DFT results

| Formula | Space group | Case | Theory | Result |
|---|---|---|---|---|
| Sr3In4Pb (0 0 1) | Cmcm, No. 63 | terminated by a half-occupied layer of SrPb, with Sr beneath | r²SCAN | average surface stress (fxx + fyy)/2 (positive in tension) 0.9 N/m |
| Ta5Ge3 | I4/mcm | neutral Ta vacancy, site 4b at 0 0.5 0.25, Ta-rich | r²SCAN | formation energy E_f 2.1 eV |